Calculated properties

According to PET-OMat-S (machine-learned potential), GaInN6Y4 (space group C2/m) has a modulus of rigidity (Hill average) of 76.50 GPa, an aggregate Young's modulus Y (VRH) of 196.8 GPa, a VRH Poisson's ratio of 0.286, a longitudinal acoustic velocity (polycrystalline average) of 6.380 km/s, a polycrystalline transverse sound velocity of 3.492 km/s and a Θ_D (elastic) of 483.7 K.
According to SevenNet-l3i5 (machine-learned potential), Bi2Ir (space group C2/m) has a modulus of rigidity (Hill average) of 8.81 GPa, an aggregate Young's modulus Y (VRH) of 24.64 GPa, a VRH Poisson's ratio of 0.399, a longitudinal acoustic velocity (polycrystalline average) of 2.023 km/s, a polycrystalline transverse sound velocity of 0.830 km/s and a Θ_D (elastic) of 93.92 K.
According to PET-OMat-S (machine-learned potential), Ti2CrIr2NiIn2 (space group P-4m2) has a modulus of rigidity (Hill average) of 36.80 GPa, an aggregate Young's modulus Y (VRH) of 100.7 GPa, an elastic modulus C11 of 212.9 GPa, an elastic modulus C12 of 45.73 GPa, an elastic modulus C13 of 120.5 GPa and an elastic modulus C33 of 148.0 GPa.
At the PET-MAD-S 1.6 (machine-learned potential) level, Al3As4In2Sb (space group I-4m2) shows a modulus of rigidity (Hill average) of 30.45 GPa, an aggregate Young's modulus Y (VRH) of 78.09 GPa, an elastic modulus C11 of 105.6 GPa, an elastic modulus C12 of 26.89 GPa, an elastic modulus C13 of 46.64 GPa and an elastic modulus C33 of 86.30 GPa.
At the MACE-MPA-0 (machine-learned potential) level, Fe2In4LuY (space group Amm2) shows a modulus of rigidity (Hill average) of 30.00 GPa, an aggregate Young's modulus Y (VRH) of 78.88 GPa, a VRH Poisson's ratio of 0.315, a longitudinal acoustic velocity (polycrystalline average) of 3.714 km/s, a polycrystalline transverse sound velocity of 1.932 km/s and a Θ_D (elastic) of 231.3 K.
At the rev-vdW-DF2 level, CO (carbon monoxide) (space group Fm-3m) shows a modulus of rigidity (Hill average) of 118.4 GPa, an aggregate Young's modulus Y (VRH) of 290.3 GPa, a total energy with respect to the P213 structure of 2506 meV/atom, a longitudinal acoustic velocity (polycrystalline average) of 10.59 km/s, a polycrystalline transverse sound velocity of 6.299 km/s and a Θ_D (elastic) of 1047 K. In experiments on CO (α, Pa-3), the Debye temperature is 103.3 K (calorimetric, low-temperature limit).
At the PET-MAD-S 1.6 (machine-learned potential) level, TaNb7 (space group I4/mmm) shows a modulus of rigidity (Hill average) of 13.41 GPa, an aggregate Young's modulus Y (VRH) of 38.64 GPa, an elastic modulus C11 of 124.8 GPa, an elastic modulus C12 of 106.5 GPa, an elastic modulus C13 of 93.53 GPa and an elastic modulus C33 of 139.4 GPa.
According to EAM (force field), Co2Ni2Pt3 (space group Cm) has a modulus of rigidity (Hill average) of 57.79 GPa, an aggregate Young's modulus Y (VRH) of 158.6 GPa, a VRH Poisson's ratio of 0.372, a longitudinal acoustic velocity (polycrystalline average) of 4.271 km/s, a polycrystalline transverse sound velocity of 1.925 km/s and a Θ_D (elastic) of 278.6 K.